Simulation summary

Calculations on Li-substituted Pbca Hf0.5Zr0.5O2 (antipolar orthorhombic), Li/(all cations) = 6.25%, compensating O vacancy site fraction = 4.69% (stress-free, one quasi-random Hf15Zr15Li2O61 cell) with LDA (remark: not checked against measurements) yield a shortest cell edge in the pseudocubic setting of 4.955 angstrom, an intermediate pseudocubic lattice parameter of 5.053 angstrom and a largest of the three pseudocubic cell lengths of 5.172 angstrom.
Calculations on polar orthorhombic (Pca21) HfO2 with Ba on 3.12% of the cation sites and W on 3.12% of the cation sites (stress-free, one quasi-random Hf30BaWO64 cell, single domain, axis 1 the long one and 3 along the polarization as counted from fluorite) with LDA (remark: not checked against measurements) yield an elastic stiffness coefficient c44 (Voigt notation) of 91 GPa, an elastic stiffness coefficient c55 (Voigt notation) of 92 GPa and an elastic stiffness coefficient c66 (Voigt notation) of 130 GPa.
Calculations on an O atom (bonded to 1 In, 1 Ga and 2 Zn; 3.29 Å from the defect) at an O vacancy with one H 3.7 Å away (charge -1; as H on metal; the missing O was bonded to 1 In, 1 Ga and 2 Zn; the metals nearest to the vacant site are Ga at 1.2 Å, Ga at 1.7 Å, Ga at 2.8 Å, Zn at 3.0 Å and In at 3.3 Å) in a-InGaZnO4 model prepared by cooling at 3 K/ps with r2SCAN (remark: not checked against measurements; a learned potential made the glass; it may ionize in a larger cell; metals trap two of the electrons, and in HSE06 such forms are almost never as stable as charge +1; without the cell's charged background, about 0.2 eV higher per unit of positive charge; with the core hole its sign may differ) yield an initial-state contribution to the O 1s binding energy shift from the average over O atoms in the defect-free film of 0.10 eV and a defect-induced initial-state shift in the O 1s binding energy of the same atom of -0.21 eV.
Calculations on the reaction Hf(MeCp)2(NH)* → Hf(MeCp)2* + NH* on Hf/N-terminated HfN(100) with optB88-vdW//rev-vdW-DF2 (remark: this method puts whole depositions too far uphill; an adsorbate's ring lies on the surface, and has nearly left its metal) yield a ΔE of reaction with adsorbates at infinite separation of 1.68 eV.
Calculations on one impact of a neutral 25 eV Kr atom on freestanding monolayer h-BN (incident along the normal, on a line that passes 0.71 Å from B at the top and 0.73 Å from N at the top, slab at 0 K) with r²SCAN molecular dynamics (remark: not checked against measurements; one trajectory, not a mean) yield a number of broken bonds remaining in the slab of 0.00.
With r²SCAN+rVV10, we obtain for the reaction Sr(py)2* + 2 F* → Sr vacancy + SrF2(py)2(g) (py = pyridine) at a top Sr atom (originally bonded to 7 F) on SrF2 (111) (1.29 nm² cell) (remark: not checked against measurements; a state may be metastable; crowded by its periodic images) an E_des(etch product) of 5.97 eV.
With DD-PBE0 on HSE06 geometries, we obtain for an Os atom occupying a Si lattice site in beta-Si3N4 (charge +2, spin 1, about Cs symmetry, nucleus: Si with 4 N at 1.70 to 1.79 Å, 3.17 Å from the atom with the most spin) (remark: the ground state is unsure) a site spin magnetisation (Voronoi-cell integration) of 0.005 electrons.
Calculations on a Zr atom (bonded to 4 N, and to As of the surface) of intact adsorbed Zr(NMe2)4 on bare GaAs(110) (coverage 0.74 per nm²) with r²SCAN+rVV10 yield a length of the shortest zirconium–nitrogen bond of 2.02 angstrom, a distance from Zr to its farthest bonded N neighbor of 2.26 angstrom, a bond length between adsorbate Zr and surface As of 2.88 angstrom and a vertical distance above the highest heavy atom of the adsorbate-free surface of 2.4 angstrom.
Calculations on a Ca atom occupying a Ga lattice site neighboring a Si atom occupying a Ga lattice site in GaN (charge 0, atom: N with 1 Si at 1.72 Å, 2 Ga at 1.95 to 1.96 Å and 1 Ca at 2.26 Å, 1.7 Å from the defect) with HSE06 ΔSCF on r²SCAN geometries (remark: such values missed their lab check) yield a N 1s core-level binding energy shift from the defect-free crystal of -0.31 eV.
Calculations on a Ru atom occupying a Ti lattice site in antiferrodistortive SrTiO3 (net spin 2 μB at charge +2 and 3 μB at charge +1) with r2SCAN (remark: depends on the cell's size; may include a distortion of the host itself; such energies were too low in their lab check) yield a vertical emission energy for radiative capture of an electron by the defect in charge state +2 of 1.48 eV and a vertical optical ionization energy, hole to the valence band, initial charge state +2 of 0.82 eV.
Calculations on the band of the umbrella of CH3 bonded to two Rh (one mode per cell) at the reacting site before the step Me* + H* → CH4 (earlier: CH4 dissociates at a bond to H) on pristine Rh(111) slab (1.0 nm² cell) with r²SCAN+rVV10 (remark: not checked against measurements) yield an infrared intensity per cell for polarization perpendicular to the surface of 3.2 km/mol.
Calculations on vacancy-mediated Y diffusion in OsAl (Pm-3m, #221) (on Os's site, paired with a vacancy of Os) with r2SCAN (remark: not checked against measurements; an upper bound; activation energies built on it missed their lab check) yield a migration energy for three-dimensional diffusion of 2.79 eV and a highest transition-state energy among the impurity hops, referenced to the ground-state impurity–vacancy complex of 1.01 eV.